First-principles data

compound & symmetry & system & theory & remark & surface energy [J/m²] & measured \\
\hline
Ag3Sn & Pmmn & (100) surface, 9.5 Å film & DFT (LDA) & - & 0.85 & - \\
ScHf$_5$ (10$\bar{1}$0) & #189 & film 14.3 angstroms in thickness & SevenNet-l3i5 (machine-learned potential) & - & 1.46 & - \\
Co2NiSi6 & P-3m1 & (11-20) surface, 3.8 Å film & MACE-MPA-0 (machine-learned potential) & - & 1.51 & - \\
GeSiO$_4$ (010) & #7 & film 10.2 angstroms in thickness & PBE+D3 & doubtful: it includes the strain energy of another functional's geometry & 1.42 & - \\
body-centered cubic Mo (110) & - & film 11.1 angstroms in thickness & DFT-PBE & - & 2.86 & Mo (Im-3m): mean surface energy 1.96 J/m² (solid at melting point) \\
HfPtGe2 & Pmn21 & (100) surface, 7.6 Å film & DFT-r2SCAN & doubtful: it includes the strain energy of another functional's geometry & 1.48 & - \\
PdZnAl$_4$ (100) & #97 & film 6.2 angstroms in thickness & PET-OMAD-S (machine-learned potential) & - & 1.16 & - \\
Y2AlSi2 & Immm & (100) surface, 4.1 Å film & PW91 & doubtful: it includes the strain energy of another functional's geometry & 1.25 & - \\
V$_2$RhCoGe$_2$ (100) & #31 & film 3.7 angstroms in thickness & vdW-DF-cx & doubtful: it includes the strain energy of another functional's geometry & 2.15 & - \\
MgZnO$_2$ (110) & #123 & film 8.6 angstroms in thickness & DFT-PBE & - & 0.72 & - \\
ZnSnBi$_2$ (11$\bar{2}$0) & #160 & film 9.4 angstroms in thickness & DFT-PBE & - & 0.34 & - \\
Co$_3$B (001) & #62 & film 4.3 angstroms in thickness & PET-OMat-S (machine-learned potential) & - & 2.61 & - \\
BiS$_2$ (001) & #12 & film 4.4 angstroms in thickness & DFT-PBEsol & - & 0.17 & - \\
wurtzite CdTe (10$\bar{1}$0) & - & film 12.1 angstroms in thickness & DFT (LDA) & doubtful: it includes the strain energy of another functional's geometry & 0.30 & - \\
TiCoSi (10$\bar{1}$0) & #189 & film 20.6 angstroms in thickness & DFT-PBEsol & - & 3.10 & - \\
W$_3$Ge$_2$Si$_4$ (100) & #42 & film 4.6 angstroms in thickness & PET-OMat-S (machine-learned potential) & - & 1.77 & - \\
In$_3$AsSb$_2$ (010) & #44 & film 6.8 angstroms in thickness & DFT-r2SCAN & - & 0.49 & - \\
cubic SrF$_2$ (111) & #225 & film 13.5 angstroms in thickness & PW91 & doubtful: it includes the strain energy of another functional's geometry & 0.35 & surface energy 0.43 J/m² (single crystal, (111) face, cleavage) \\
MgO & Fm-3m & (001) surface, 6.3 Å film & rigid-ion Morse (force field) & - & 1.11 & surface energy 1.15 J/m² (single crystal, (001) face, 298 K, in air, cleavage) \\
BeZnSe$_2$ (110) & #122 & film 9.7 angstroms in thickness & DFT-PBE & - & 0.38 & - \\
CsCl-type AlPd (110) & - & film 4.3 angstroms in thickness & MEAM (force field) & - & 1.45 & - \\
CsGaS$_2$-mC16 (001) & #15 & film 5.5 angstroms in thickness & DFT-PBE & - & 0.33 & - \\
ScAlN$_2$ (110) & #123 & film 6.4 angstroms in thickness & DFT-PBE & - & 0.99 & - \\
Na$_6$ZnSn$_2$ (010) & #12 & film 10.9 angstroms in thickness & PET-OMAD-S (machine-learned potential) & - & 0.38 & - \\
Pt$_2$GeSi (100) & #51 & film 4.9 angstroms in thickness & vdW-DF & doubtful: it includes the strain energy of another functional's geometry & 0.52 & - \\
YFe2Si2 & I4/mmm & (100) surface, 7.8 Å film & DFT-PBEsol & doubtful & 2.62 & - \\
fcc Cu (111) & - & film 6.2 angstroms in thickness & SevenNet-l3i5 (machine-learned potential) & - & 1.31 & Cu (Fm-3m): mean surface energy 1.7 J/m² (solid-vapor) \\
HfTiGe$_2$ (010) & #11 & film 11.4 angstroms in thickness & DFT-PBEsol & - & 1.74 & - \\
C49-TiSi$_2$ (100) & - & film 7.1 angstroms in thickness & SevenNet-0 (machine-learned potential) & - & 1.52 & - \\
β-Ge3N4 & P63/m & (0001) surface, 7.7 Å film & DFT-PBE & doubtful: it includes the strain energy of another functional's geometry & 1.98 & - \\
hcp Mg (0001) & - & film 15.5 angstroms in thickness & PET-MAD-S 1.6 (machine-learned potential) & - & 0.64 & Mg (P63/mmc): mean surface energy 0.79 J/m² \\
CeS & Fm-3m & (110) surface, 10.1 Å film & SevenNet-0 (machine-learned potential) & - & 1.03 & - \\